| crystal | space group | method | cell volume per atom [Å3/atom] |
|---|---|---|---|
| W-Rh-Ni compound W2RhNi | Pmm2 | optB88-vdW | 14.3 |